First-principles data

Ga3Al5P8 (Amm2), neutral P vacancy (site 6 of 6), 32-atom cell, from the pure elements by r2SCAN+D3(BJ)-ATM → formation energy E_f 4.7 eV
BiPdMg₄ (C2/c, #15), neutral vacancy on the Bi sublattice (VBi), 24-atom cell by r²SCAN → average nearest-neighbor outward relaxation at the defect site -0.045 angstrom, displacement d_max of the most displaced host atom 0.367 angstrom
ZrTiSe4 (P2/m), Sb substituting for Se (next to 2 Ti and 1 Zr), 1 in 16 by GFN1-xTB (tight binding) (remark: doubtful: it relaxed to a cell whose proportions differ from the given one's by over 8%) → DOS near EF (about ±0.4 eV) 1.288 states/eV per atom
VMgI₄ (P2/m, #10), nanosheet, 2 layers by HISS → electron affinity (EA) 2.7 eV
Ti₃Mn₂O₈ (C2/m, #12) by PBEsol+DMFT (remark: not the ground state) → largest paramagnetic-state d-shell local moment at long times 4.837 μB, instantaneous d-shell moment (maximum over sites) 4.853 μB
ordered Cs₀.₅K₀.₅MgSb (P4mm, #99) by LDA → directional harmonic mean hole mass ⟨1/mh*⟩⁻¹ 0.483 m_0
Pb8S5Se3 (P2/m), P substituting for Se (site 1 of 2), 1 in 6 by HSE06 (remark: doubtful) → cell spin magnetic moment 0.000 μB, highest spin moment of any atom 0.000 μB
Rh₆Mn₂B (111) surface (Fm3̄m, #225), 4.5 Å film by r²SCAN → work function 4.9 eV
Hf₂Si (I4/mcm, #140), Ir incorporated on the Si sublattice (IrSi), 1 in 8 by SG4 → DOS near EF (about ±0.4 eV) 0.681 states/eV per atom
Ni₂Hf₂Mg (100) surface (P4/mbm, #127), 3.6 Å film by r2SCAN+rVV10 → specific surface energy 2.2 J m⁻²
HfAg₂Rb₂S₄ (C222, #21), Sb incorporated on the Hf sublattice (SbHf), 1 in 4 by r2SCAN+D3(BJ)-ATM → cell spin magnetic moment 1 μB, highest spin moment of any atom 0.161 μB
GaAg₂Sr₂ (100) surface (C2/c, #15), 5.0 Å film by HISS (remark: doubtful: it includes the strain energy of another functional's geometry) → specific surface energy 0.5 J m⁻²